First-principles data

Calculations on the elementary step Si(CH3)3(OC(CH3)(CHC(CH3)(O)))* → Si(CH3)3* + acac* over Cu(111) (acac: acetylacetonate) with harmonic transition-state theory on optB88-vdW//rev-vdW-DF2 (remark: the same calculation in rev-vdW-DF2 missed its lab check on barriers) yield a log10(k_f/s⁻¹) at 200 °C of -3.7, a log10(k_f/s⁻¹) at 300 °C of -0.9, a log10(k_f/s⁻¹) at 400 °C of 1.1, a log10 of the backward rate constant in site⁻¹ s⁻¹ at 300 °C and unit coverages of 3.8 and a log10 of the probability of reaction per surface impingement from the gas at 300 °C of -9.2.

With harmonic transition-state theory on optB88-vdW//rev-vdW-DF2, we obtain for the formation of HCOO* and H* from HCOOH* on the Ru(0001) slab with Cp preadsorbed at a surface density of 1.9 nm⁻² (1.59 nm² cell) (remark: the same calculation in rev-vdW-DF2 missed its lab check on clean surfaces' barriers) a log10(k_f/s⁻¹) at 200 °C of 13.0, a log10(k_f/s⁻¹) at 300 °C of 13.1, a log10(k_f/s⁻¹) at 400 °C of 13.1 and a log10 of the backward rate constant in site⁻¹ s⁻¹ at 300 °C and unit coverages of 1.1.